## Ga2Sc6N [#225]
r2SCAN meta-GGA results
electronic density of states near the Fermi level (within about 0.2 eV): 0.916 states/eV per atom

## Sr2SeH2 [#139], +2.25% shear, axes [110] and [001]
DFT-LDA results
E(ε) − E(0): 0.638 meV per atom
shear stress τ: 0.485 GPa